Computed values

r2SCAN+rVV10 run on pristine Pt(111), reaction MoCl5 → MoCl4* + Cl* at a full inhibitor layer of bis(dimethylamino)dimethylsilane (bound by SiMe2(NMe2)2 → SiC6H17N2* + ½ H2; 1.2 per nm²), 1.67 nm² cell (remark: not checked against measurements) finished: transition-state energy (relative to the separated reactants) = -3.54 eV, activation barrier (from the adsorbed state) = 0.18 eV, shift of the transition-state energy by the inhibitor (inhibited less uninhibited surface, each at its best site) = -0.44 eV, reaction energy (from the separated reactants to the adsorbed products) = -3.66 eV
rev-vdW-DF2 run on Ta(NH2)Cl5_ad + H_ad → Ta(NH2)Cl4_ad + HCl_ad on TaN(10-11) (ε phase, N-terminated) (remark: this method missed its lab check; only an estimate, as no saddle converged; a reactant or product has no intact minimum) finished: activation barrier from the separately adsorbed reactants = 3.53 eV
r2SCAN molecular dynamics run on monoclinic-phase HfO2(-111) without adsorbates, one impact of a neutral 15 eV Ar atom, incident along the normal, aimed at a point 0.1 Å from the highest atom, which is O, on a line that passes 0.10 Å from O at the top and 1.82 Å from Hf 0.9 Å below the top, slab at 0 K, depths below the host's highest atom, negative above it (remark: one trajectory, not a mean) finished: kinetic energy of the projectile (at 1.3 fs) = 15.01 eV, kinetic energy of the projectile (at 8.9 fs) = 14.85 eV, kinetic energy of the projectile (at 16.7 fs) = 13.25 eV, kinetic energy of the projectile (at 25.8 fs) = 5.69 eV, kinetic energy of the projectile (at 28.1 fs) = 3.84 eV, kinetic energy of the projectile (at 66.8 fs) = 0.80 eV
harmonic transition-state theory on optB88-vdW//rev-vdW-DF2 run on bond cleavage in N2* to give 2 N* at the PtSi(011) surface terminated by Si atoms (Miller indices for b < a < c) (remark: the same calculation in rev-vdW-DF2 missed its lab check on barriers; a structure isn't fully relaxed; the surface itself rearranges; a much lower path may exist) finished: log10 of the forward rate constant in s⁻¹ (200 °C) = -23.5, log10 of the forward rate constant in s⁻¹ (300 °C) = -17.7, log10 of the forward rate constant in s⁻¹ (400 °C) = -13.7, log10 of the reaction probability per collision from the gas (300 °C) = -29.7
RPBE run on an O vacancy near the interface of amorphous ZrO2 on amorphous SiO2, 1.2 Å into the amorphous ZrO2 from interface 1, total charge 0, reaction: the O vacancy + H2 → 2 H on its cations (remark: one path at one site in one model; the bonds that change differ from those named; the H2 is bound to the site; may include a change elsewhere in the stack; not checked against measurements) finished: energy of the initial state relative to the neutral site alone and H2 in the gas = 0.71 eV, energy of the transition state relative to the neutral site alone and H2 in the gas = 0.86 eV, energy of the final state relative to the neutral site alone and H2 in the gas = -0.70 eV
transition-state theory on optB88-vdW//r2SCAN+rVV10 run on OH-covered Cu2O(100) (5.6 bridging OH per nm²), a model for native Cu oxide, reaction O-H* + HfCl4 → O-HfCl3* + HCl at a full inhibitor layer of acetic acid (bound by AcOH + OH* → C2H3O2* + H2O; 5.6 per nm²), less one molecule per cell,, 1.43 nm² cell, gas at 10 Pa (remark: not checked against measurements; an unconfirmed saddle; with estimated vibrations) finished: log10 of the net rate per site in s⁻¹, ignoring competing reactions (150 °C) = -2.4, log10 of the net rate per site in s⁻¹, ignoring competing reactions (250 °C) = 0.6, log10 of the net rate per site in s⁻¹, ignoring competing reactions (350 °C) = 2.3
r2SCAN molecular dynamics run on initially bare TiN(100), then modified (N replaced by 2 O: 2.8 per nm²), recoil ejection of TiO from the surface, kick along the outward normal to the group TiO as a whole, which has 3 Ti-N and 2 Ti-O bonds to the surface and whose Ti lies 1.64 Å below the highest atom, 0.71 nm² cell at 0 K (remark: not checked against measurements; the threshold for a recoil of one of its atoms alone could be quite different) finished: threshold recoil energy = 6.66 eV, ratio of the threshold recoil energy to the frozen-atom removal energy = 0.96
r²SCAN run on ZnO (P63mc) with Nb on 2.08% of the Zn sites (8.8×10²⁰ cm⁻³), periodic array of neutral dopants, at the undoped r2SCAN lattice, site symmetry m, no spin-orbit coupling (remark: the same calculation in HSE06 missed its lab check; another form is close in energy, and other methods may prefer it) finished: optical effective mass of the electrons = 0.535 m_e, unscreened plasma energy = 2.13 eV